Simulation summary

With DFT-HSE06, we obtain for ZrNi$_{2}$Ge$_{3}$(001) [No. 139] (11.9 Å thin film) a DOS near E$_{F}$ (about ±0.2 eV) of 0.445 states/eV per atom.

Calculations on LaTiPt$_{2}$Zn(100) [No. 119] (4.0 Å thin film) with DFT-r2SCAN yield a DOS near E$_{F}$ (about ±0.2 eV) of 1.094 states/eV per atom.